Relaxed structures from a DFT study of a Ge dangling bond (backed by two Ge and one Si) near the interface of SiO2 on relaxed Si0.25Ge0.75(001)

They can include metastable forms and reference structures, such as a clean host or a free molecule. Learned potentials proposed many of the starting structures, and made any amorphous part.

A reaction's end (Ge70H6NO72Si66, net moment 1 μB), relaxed in r2SCAN:
215
Lattice="11.2212 0 0 0 11.2212 0 0.0683 0.5976 30.4881" pbc="T T T"
Ge 2.135 7.379 0.149
O 10.729 5.627 0.22
O 11.087 0.35 0.396
O 3.552 11.179 0.424
Ge 6.635 1.25 0.516
O 5.368 9.378 0.508
H 2.188 8.839 0.583
Si 4.776 4.89 0.684
Si 6.66 6.414 0.723
Si 0.934 1.517 0.823
Si 9.703 4.571 0.924
Si 9.994 10.438 0.854
Si 5.864 8.401 1.736
Si 2.725 0.394 1.811
Ge 5.605 2.995 1.93
Ge 2.871 5.825 1.895
Ge 8.268 0.252 2.064
Ge 11.041 3.062 2.145
Ge 11.101 8.693 2.06
Ge 8.29 5.779 2.317
Ge 4.13 1.628 3.33
Ge 4.274 7.277 3.29
Ge 1.524 10.018 3.288
Ge 1.428 4.44 3.368
Ge 7.007 9.85 3.352
Ge 9.681 1.625 3.537
Ge 9.753 7.285 3.517
Ge 6.986 4.216 3.579
Ge 5.538 0.114 4.704
Si 2.873 8.639 4.738
Ge 11.221 0.147 4.751
Si 2.795 3.026 4.775
Ge 5.548 5.768 4.798
Ge 11.207 5.808 4.811
Si 8.394 8.649 4.897
Si 8.399 2.969 4.999
Ge 1.399 1.612 6.146
Ge 1.441 7.248 6.137
Ge 6.96 1.511 6.198
Si 4.151 4.383 6.181
Si 9.819 4.4 6.226
Ge 6.997 7.188 6.192
Si 4.18 9.992 6.162
Si 9.822 10.004 6.194
Ge 2.806 0.176 7.558
Ge 8.426 0.15 7.597
Ge 5.558 2.981 7.567
Ge 11.212 3 7.585
Ge 2.79 5.791 7.571
Ge 8.421 5.787 7.602
Ge 5.571 8.618 7.569
Ge 11.219 8.616 7.578
Ge 4.173 1.595 9.02
Ge 9.807 1.594 9.011
Ge 7.017 4.35 9.003
Ge 1.407 4.377 9.013
Ge 4.178 7.211 9
Ge 9.801 7.215 9.02
Ge 1.421 9.992 9.018
Ge 7.015 9.971 9.009
Si 2.814 3.012 10.407
Si 8.438 2.988 10.4
Ge 5.577 5.769 10.391
Ge 11.186 5.756 10.415
Si 2.819 8.602 10.412
Si 8.401 8.607 10.403
Ge 5.606 11.395 10.416
Ge 11.213 11.393 10.429
Ge 1.436 1.627 11.808
Ge 7.053 1.614 11.802
Si 9.793 4.345 11.791
Si 4.182 4.381 11.778
Ge 1.418 7.171 11.773
Ge 7 7.197 11.778
Si 4.209 9.977 11.77
Si 9.774 9.978 11.751
Ge 11.15 8.56 13.097
Ge 11.217 3.024 13.227
Ge 5.626 3.068 13.171
Ge 2.798 5.729 13.214
Ge 8.395 5.741 13.153
Ge 5.561 8.586 13.199
Ge 2.879 11.402 13.163
Ge 8.455 11.381 13.194
Ge 1.363 9.971 14.426
Ge 4.318 1.617 14.59
Ge 9.818 1.614 14.642
Ge 9.81 7.103 14.56
Ge 4.116 7.197 14.642
Ge 7.062 9.932 14.588
Ge 1.425 4.354 14.739
Ge 6.973 4.474 14.687
Si 8.492 8.543 15.939
Si 2.64 8.607 15.92
Si 8.406 3.035 15.988
Ge 0.059 11.361 15.963
Ge 5.739 11.377 16.01
Si 2.863 2.883 16.056
Ge 11.218 5.832 16.139
Ge 5.545 5.933 16.148
Ge 3.748 10.379 17.035
Si 2.02 0.869 17.133
Si 10.292 9.527 17.124
Si 7.209 1.562 17.347
Si 0.815 7.847 17.261
Si 4.255 4.305 17.389
Si 7.042 7.405 17.427
Ge 9.878 4.224 17.488
H 10.895 3.179 17.971
O 8.423 0.929 18.295
O 7.72 6.304 18.407
O 6.469 8.582 18.439
Si 5.54 2.672 18.546
O 3.285 5.087 18.507
H 3.942 10.02 18.504
O 9.884 9.959 18.667
O 1.845 0.806 18.795
O 1.016 7.711 18.91
O 4.353 1.611 18.967
Si 8.865 5.52 19.232
Si 9.001 11.107 19.392
O 0.874 5.216 19.644
Si 2.923 1.588 19.722
Si 2.365 4.626 19.76
O 9.935 6.621 19.786
O 2.271 3.044 19.86
O 6.219 3.158 19.938
Si 6.639 9.184 19.936
Si 0.318 6.705 19.97
O 7.689 10.405 20.043
O 9.953 0.633 20.494
O 8.143 4.834 20.521
O 5.197 9.706 20.49
Si 6.694 4.275 20.985
O 5.564 5.434 20.992
O 7.143 8.016 20.959
O 3.199 0.994 21.183
O 2.961 5.131 21.164
O 3.953 7.516 21.256
O 0.683 7.143 21.476
Si 4.215 5.98 21.679
Si 4.414 8.992 21.727
Si 10.562 11.482 21.963
O 3.122 9.825 22.203
O 10.087 9.956 22.178
O 0.955 11.483 22.191
O 6.812 3.535 22.404
Si 2.562 11.346 22.375
Si 6.947 7.985 22.569
O 5.545 8.765 22.898
O 9.91 1.245 23.064
O 6.932 6.458 23.091
Si 0.517 6.866 23.055
O 4.247 5.813 23.288
O 8.161 8.67 23.337
O 11.029 5.444 23.354
Si 9.683 9.121 23.487
O 10.76 7.96 23.707
O 3.116 0.637 23.808
O 1.937 6.93 23.808
Si 6.556 3.094 23.93
O 5.196 2.248 24.1
Si 9.343 1.961 24.399
O 7.738 2.088 24.364
O 9.961 3.429 24.489
Si 3.25 6.284 24.474
Si 7.199 5.947 24.611
Si 10.18 4.998 24.657
O 6.537 4.473 24.807
O 8.791 5.81 24.801
O 9.682 10.021 24.792
Si 4.087 1.368 24.88
O 2.929 5.005 25.393
O 3.964 7.427 25.363
O 6.589 7.087 25.604
O 9.748 1.167 25.749
O 3.163 2.398 25.709
O 4.775 11.555 25.943
O 11.023 5.285 26.002
Si 10.208 10.867 26.02
O 0.605 10.788 26.131
Si 3.274 3.828 26.435
Si 5.229 7.59 26.357
O 5.192 9.124 26.907
O 4.731 4.004 27.113
Si 4.503 10.578 27.222
O 9.578 10.233 27.369
O 2.891 10.477 27.385
Si 1.407 11.073 27.515
O 2.226 3.873 27.642
Si 10.768 5.189 27.59
O 5.073 6.56 27.595
O 1.295 1.43 27.801
O 9.266 5.707 27.938
O 10.957 3.651 28.113
Si 5.325 5.064 28.176
O 6.898 4.727 28.322
O 0.614 6.179 28.313
Si 1.167 2.922 28.386
Si 10.293 9.791 28.75
O 0.626 10.29 28.702
O 5.039 11.152 28.662
H 3.715 7.301 28.818
O 10.362 8.207 29.017
Si 8.118 5.491 29.055
H 4.238 8.703 29.496
O 4.594 4.958 29.615
Si 0.257 7.155 29.572
O 7.502 6.861 29.717
N 3.785 7.819 29.679
H 7.431 2.397 29.783
O 9.444 10.475 29.935
O 1.508 2.877 29.957
O 8.777 4.573 30.233
Si 5.09 11.401 30.296

A reaction's end (Ge70H6NO72Si66, net moment 1 μB), relaxed in HSE06:
215
Lattice="11.2212 0 0 0 11.2212 0 0.0683 0.5976 30.4881" pbc="T T T"
O 10.431 5.56 0.068
H 2.975 9.246 0.095
O 11.184 0.291 0.342
O 5.447 9.281 0.448
Ge 6.704 1.178 0.528
O 3.602 11.015 0.49
Ge 1.486 7.207 0.634
Si 6.695 6.367 0.735
Si 1.001 1.468 0.807
Si 4.843 4.834 0.768
Si 10.103 10.381 0.839
Si 9.587 4.451 0.91
Si 5.939 8.35 1.729
Si 2.785 0.376 1.848
Ge 5.691 2.94 1.924
Ge 2.968 5.745 1.935
Ge 8.37 0.184 2.033
Ge 0.066 8.678 2.007
Ge 11.071 3.027 2.093
Ge 8.305 5.735 2.35
Ge 4.202 1.614 3.337
Ge 4.321 7.279 3.285
Ge 7.075 9.816 3.331
Ge 1.59 10.038 3.341
Ge 1.461 4.381 3.362
Ge 9.856 7.26 3.446
Ge 9.722 1.602 3.52
Ge 6.996 4.19 3.608
Ge 0.033 0.137 4.749
Si 2.921 8.63 4.749
Ge 5.604 11.305 4.682
Si 2.841 2.993 4.77
Ge 0.042 5.78 4.784
Ge 5.558 5.752 4.788
Si 8.481 8.607 4.843
Si 8.446 2.943 4.986
Ge 1.447 1.582 6.14
Ge 1.484 7.227 6.125
Ge 7.01 1.485 6.188
Si 4.178 4.364 6.176
Si 9.87 4.376 6.204
Ge 7.063 7.158 6.151
Si 4.242 9.976 6.155
Si 9.864 9.975 6.174
Ge 2.861 0.15 7.548
Ge 5.599 2.961 7.546
Ge 5.641 8.596 7.537
Ge 0.039 2.981 7.566
Ge 2.826 5.772 7.566
Ge 8.473 5.761 7.578
Ge 0.037 8.593 7.562
Ge 8.473 11.342 7.582
Ge 4.212 1.582 9.009
Ge 9.849 1.576 8.991
Ge 7.059 4.331 8.982
Ge 1.443 4.36 9.005
Ge 4.23 7.2 8.974
Ge 9.838 7.196 9.007
Ge 1.464 9.971 9.001
Ge 7.058 9.952 8.999
Si 2.851 2.998 10.398
Si 8.477 2.97 10.38
Ge 11.221 5.74 10.404
Ge 5.617 5.753 10.37
Si 2.865 8.585 10.392
Si 8.439 8.587 10.393
Ge 0.032 11.376 10.411
Ge 5.645 11.379 10.401
Si 9.813 9.961 11.735
Ge 1.469 1.612 11.796
Ge 7.09 1.6 11.786
Si 9.824 4.328 11.775
Si 4.22 4.37 11.763
Ge 1.459 7.156 11.757
Ge 7.033 7.181 11.768
Si 4.244 9.963 11.753
Ge 8.427 5.723 13.14
Ge 11.186 8.545 13.083
Ge 2.913 11.386 13.148
Ge 11.246 3.011 13.213
Ge 5.663 3.057 13.154
Ge 2.834 5.717 13.202
Ge 5.59 8.574 13.186
Ge 8.492 11.366 13.178
Ge 1.397 9.959 14.415
Ge 9.838 7.091 14.547
Ge 4.344 1.61 14.572
Ge 9.845 1.603 14.63
Ge 4.142 7.192 14.636
Ge 7.091 9.922 14.573
Ge 1.452 4.346 14.723
Ge 7.003 4.461 14.68
Si 8.512 8.528 15.925
Si 2.662 8.599 15.919
Ge 0.092 11.351 15.943
Si 2.889 2.876 16.035
Si 8.433 3.021 15.983
Ge 5.762 11.372 15.988
Ge 11.243 5.822 16.128
Ge 5.573 5.922 16.138
Ge 3.774 10.378 17.023
Si 2.049 0.869 17.115
Si 10.316 9.515 17.093
Si 7.215 1.557 17.335
Si 0.832 7.839 17.255
Si 4.268 4.298 17.373
Si 7.07 7.386 17.426
Ge 9.916 4.205 17.481
H 10.935 3.16 17.964
O 8.41 0.908 18.289
O 7.764 6.276 18.379
Si 5.547 2.673 18.533
O 3.308 5.078 18.498
O 6.5 8.537 18.465
H 3.977 10.023 18.494
O 9.89 9.947 18.628
O 1.864 0.827 18.775
O 1.014 7.712 18.906
O 4.366 1.615 18.966
Si 8.894 5.496 19.223
Si 9.011 11.083 19.364
Si 2.933 1.6 19.712
O 0.91 5.232 19.663
Si 2.398 4.636 19.761
O 9.952 6.597 19.789
O 2.29 3.056 19.861
O 6.207 3.188 19.919
Si 0.33 6.71 19.977
Si 6.662 9.157 19.952
O 7.719 10.37 20.037
O 9.979 0.608 20.45
O 8.156 4.82 20.507
O 5.22 9.696 20.488
Si 6.712 4.267 20.984
O 7.147 8.013 21.01
O 5.598 5.434 21.065
O 3.192 1.007 21.177
O 3.005 5.138 21.159
O 3.986 7.524 21.284
O 0.666 7.166 21.487
Si 4.236 5.989 21.713
Si 4.433 9.008 21.733
Si 10.571 11.471 21.922
O 3.143 9.847 22.199
O 10.068 9.961 22.166
O 0.958 11.463 22.176
O 6.857 3.497 22.384
Si 2.565 11.358 22.367
Si 6.937 8.008 22.616
O 5.547 8.811 22.921
O 9.911 1.246 23
Si 0.51 6.927 23.071
O 6.887 6.501 23.181
O 4.215 5.841 23.323
O 11.031 5.512 23.399
O 8.154 8.691 23.376
Si 9.669 9.161 23.495
O 10.759 8.021 23.729
O 3.096 0.663 23.806
O 1.934 7.025 23.812
Si 6.579 3.053 23.901
O 5.204 2.23 24.051
O 7.723 2.004 24.34
Si 9.333 1.968 24.316
O 9.838 3.475 24.292
Si 3.205 6.318 24.493
Si 10.129 4.999 24.634
Si 7.173 5.927 24.669
O 6.576 4.42 24.791
O 8.773 5.851 24.84
O 9.658 10.091 24.78
Si 4.086 1.398 24.859
O 2.781 5.026 25.347
O 3.933 7.388 25.458
O 9.835 1.252 25.681
O 3.208 2.461 25.687
O 6.522 6.975 25.734
O 4.751 11.595 25.947
O 10.947 5.088 26.014
Si 10.231 10.941 25.98
O 0.627 10.792 26.072
Si 3.205 3.895 26.406
Si 5.191 7.592 26.451
O 5.226 9.165 26.867
O 4.619 4.233 27.097
Si 4.526 10.595 27.209
O 2.911 10.414 27.369
O 9.607 10.358 27.354
Si 1.43 11.03 27.454
O 2.153 3.843 27.602
Si 10.697 5.017 27.596
O 1.344 1.367 27.795
O 4.99 6.742 27.816
O 9.197 5.51 27.954
O 10.929 3.506 28.167
Si 5.208 5.186 28.256
O 0.532 6.05 28.276
Si 1.179 2.85 28.39
O 6.762 4.756 28.355
O 0.673 10.19 28.622
Si 10.312 9.757 28.677
O 5.026 11.15 28.665
O 10.326 8.154 28.787
Si 8.047 5.395 29.085
H 2.492 9.155 29.208
Si 0.077 7.039 29.475
H 7.429 2.284 29.737
O 4.498 5.011 29.693
O 7.559 6.812 29.74
O 1.594 2.811 29.939
O 9.542 10.374 29.939
H 3.757 8.472 30.026
N 2.863 8.945 30.13
O 8.618 4.424 30.271
Si 5.162 11.342 30.308

A reaction's end (Ge70H6NO72Si66, net moment 1 μB), relaxed in HSE06:
215
Lattice="11.2212 0 0 0 11.2212 0 0.0683 0.5976 30.4881" pbc="T T T"
O 10.556 5.56 0.136
H 3.325 9.054 0.132
O 6.005 9.514 0.076
O 11.213 0.275 0.391
Ge 6.788 1.319 0.471
Ge 1.691 7.328 0.498
O 3.842 11.005 0.514
Si 1.059 1.444 0.793
Si 4.793 4.864 0.759
Si 6.642 6.436 0.77
Si 10.119 10.361 0.838
Si 9.626 4.49 0.926
Si 5.9 8.592 1.439
Si 2.899 0.339 1.785
H 4.454 8.668 1.824
Ge 5.712 2.982 1.94
Ge 2.896 5.764 1.944
Ge 8.352 0.176 2.024
Ge 0.137 8.627 1.96
Ge 11.085 2.991 2.097
Ge 8.307 5.787 2.34
Ge 4.227 1.606 3.328
Ge 7.017 9.787 3.284
Ge 1.651 10.004 3.292
Ge 1.451 4.353 3.377
Ge 9.894 7.27 3.435
Ge 9.744 1.551 3.513
Ge 7.063 4.187 3.612
Ge 4.228 7.042 3.552
Ge 0.077 0.095 4.735
Ge 5.609 11.283 4.685
Si 2.849 2.964 4.775
Ge 0.034 5.761 4.797
Si 2.909 8.599 4.806
Si 8.47 8.601 4.801
Ge 5.627 5.624 4.937
Si 8.479 2.903 4.989
Ge 1.453 1.555 6.146
Ge 7.015 1.462 6.191
Si 4.173 4.277 6.25
Si 9.872 4.355 6.218
Ge 1.461 7.195 6.163
Ge 7.09 7.16 6.173
Si 4.25 9.962 6.174
Si 9.862 9.953 6.157
Ge 5.605 2.893 7.599
Ge 0.048 2.959 7.576
Ge 2.828 5.746 7.587
Ge 8.476 5.743 7.598
Ge 5.647 8.579 7.556
Ge 11.23 8.57 7.578
Ge 8.483 11.323 7.579
Ge 2.858 11.351 7.566
Ge 9.852 1.556 8.998
Ge 1.445 4.334 9.024
Ge 7.057 4.311 8.996
Ge 4.233 7.179 8.987
Ge 9.833 7.171 9.035
Ge 1.451 9.947 9.007
Ge 7.07 9.936 9.008
Ge 4.209 1.533 9.052
Si 2.852 2.973 10.417
Si 8.479 2.951 10.388
Ge 5.617 5.734 10.385
Ge 11.223 5.716 10.42
Si 2.859 8.565 10.398
Si 8.436 8.569 10.411
Ge 5.651 11.342 10.427
Ge 0.031 11.357 10.422
Si 9.81 9.946 11.746
Ge 1.464 1.593 11.81
Ge 7.089 1.585 11.793
Si 9.821 4.31 11.787
Si 4.217 4.353 11.775
Ge 1.456 7.139 11.765
Ge 7.028 7.166 11.782
Si 4.238 9.936 11.768
Ge 8.426 5.71 13.149
Ge 11.183 8.528 13.09
Ge 5.662 3.041 13.161
Ge 11.241 2.995 13.225
Ge 2.83 5.702 13.209
Ge 5.583 8.554 13.202
Ge 2.911 11.368 13.158
Ge 8.489 11.353 13.185
Ge 1.39 9.943 14.421
Ge 4.34 1.599 14.576
Ge 9.836 1.591 14.638
Ge 9.833 7.082 14.556
Ge 4.131 7.177 14.646
Ge 7.084 9.916 14.578
Ge 1.445 4.338 14.729
Ge 6.998 4.45 14.683
Si 8.507 8.526 15.927
Si 2.655 8.588 15.927
Ge 0.083 11.339 15.943
Si 2.885 2.869 16.034
Si 8.427 3.015 15.986
Ge 5.755 11.365 15.995
Ge 11.239 5.815 16.136
Ge 5.567 5.911 16.138
Ge 3.765 10.371 17.023
Si 2.04 0.862 17.104
Si 10.307 9.512 17.106
Si 7.205 1.557 17.337
Si 0.825 7.834 17.265
Si 4.261 4.295 17.373
Si 7.057 7.388 17.417
Ge 9.908 4.2 17.483
H 10.923 3.154 17.971
O 8.402 0.907 18.284
O 7.759 6.282 18.365
O 6.473 8.538 18.449
Si 5.537 2.673 18.536
O 3.296 5.084 18.486
H 3.96 10.023 18.496
O 9.88 9.952 18.637
O 1.848 0.824 18.76
O 4.354 1.608 18.946
O 1.01 7.709 18.914
Si 8.884 5.502 19.214
Si 8.99 11.084 19.369
O 0.896 5.226 19.648
Si 2.921 1.597 19.692
Si 2.387 4.635 19.75
O 2.283 3.055 19.837
O 9.943 6.6 19.78
O 6.184 3.187 19.928
Si 6.632 9.159 19.938
Si 0.321 6.703 19.978
O 7.69 10.371 20.022
O 9.939 0.62 20.461
O 8.138 4.827 20.488
O 5.19 9.699 20.472
Si 6.696 4.281 20.978
O 7.117 8.012 20.989
O 2.989 5.135 21.149
O 5.576 5.444 21.051
O 3.179 1.001 21.151
O 3.954 7.53 21.266
O 0.657 7.14 21.49
Si 4.214 5.998 21.703
Si 4.402 9.014 21.721
Si 10.542 11.481 21.93
O 3.116 9.857 22.193
O 10.063 9.963 22.162
O 0.931 11.486 22.151
Si 2.536 11.37 22.347
O 6.871 3.53 22.381
Si 6.912 8.012 22.597
O 5.52 8.812 22.902
O 9.883 1.245 23.021
Si 0.488 6.906 23.075
O 6.876 6.505 23.16
O 4.197 5.861 23.311
O 8.127 8.706 23.345
O 11.015 5.488 23.404
Si 9.648 9.153 23.481
O 10.721 7.996 23.709
O 3.055 0.707 23.772
O 1.908 7.018 23.821
Si 6.558 3.082 23.89
O 5.171 2.273 23.989
O 7.693 2.031 24.346
Si 9.303 1.96 24.345
O 9.842 3.457 24.356
Si 3.198 6.336 24.494
Si 10.113 4.996 24.651
Si 7.152 5.946 24.657
Si 4.072 1.425 24.808
O 6.539 4.445 24.786
O 8.75 5.843 24.827
O 9.64 10.07 24.772
O 2.805 5.041 25.356
O 3.924 7.423 25.438
O 9.771 1.215 25.704
O 3.22 2.469 25.685
O 6.513 7.018 25.702
O 4.769 11.591 25.831
O 10.926 5.14 26.029
Si 10.207 10.909 25.983
O 0.604 10.793 26.056
Si 3.213 3.901 26.411
Si 5.183 7.632 26.435
O 5.22 9.204 26.849
O 4.623 4.222 27.12
Si 4.528 10.652 27.137
O 9.599 10.284 27.346
O 2.917 10.5 27.31
Si 1.419 11.053 27.432
O 2.14 3.851 27.589
Si 10.689 5.076 27.613
O 1.274 1.393 27.759
O 5.001 6.75 27.777
O 9.198 5.605 27.979
O 10.908 3.558 28.178
Si 5.214 5.213 28.244
O 0.554 6.076 28.287
Si 1.149 2.87 28.369
O 6.772 4.795 28.372
O 5.05 11.352 28.518
O 0.675 10.214 28.603
Si 10.333 9.751 28.683
O 10.368 8.159 28.89
Si 8.041 5.47 29.099
H 2.734 9.174 29.218
Si 0.167 7.051 29.521
O 4.503 5.043 29.686
H 7.643 2.464 29.78
O 7.496 6.858 29.776
O 1.588 2.803 29.915
O 9.557 10.412 29.923
N 3.085 8.841 30.105
Si 5.32 11.486 30.136
O 8.649 4.514 30.274
